DFT results

According to LDA, Al3Rh in P63/mmc, hexagonal has a lowest optical phonon frequency at Γ (imaginary shown as negative) of 88.44 cm^-1.
According to r²SCAN, Ga2BPAs2 in Imm2, orthorhombic (+3% biaxial strain in the (001) plane) has a mean atomic volume of 19 A^3/atom.
At the rev-vdW-DF2 level, VTi2SSe5 in P3m1, trigonal shows a DOS within ~0.2 eV of EF of 0.411 states/eV per atom, a spin polarisation of the electronic states near the Fermi level of 26.97 % and a largest local magnetic moment (spin contribution) of 1.079 μB.
At the DSH level, ordered In0.125Ga0.625Al0.25As in C2, monoclinic shows a calculated direct gap Eg,dir of 1.642 eV.
At the LDA level, Cd3BeS4 in I-42m, tetragonal shows a conduction-band effective mass of 0.16 mₑ.
At the r2SCAN+D3(BJ) level, C4H6O2 in Fdd2, orthorhombic (at 2 GPa) shows a mean atomic volume of 8 A^3/atom.
According to rVV10, NiLa2O4 in I4/mmm, tetragonal has a DOS within ~0.2 eV of EF of 0.228 states/eV per atom, a spin polarisation of the electronic states near the Fermi level of -36.88 % and a largest local magnetic moment (spin contribution) of 1.002 μB. Experiment gives NiLa2O4 (phase not stated) an ordered moment of 1.68 μB (for Ni, neutron diffraction).
At the PBEsol level, Hf2Ru3N5 in I4/mmm shows a magnetic moment per atom of 0.1 μ_B/atom.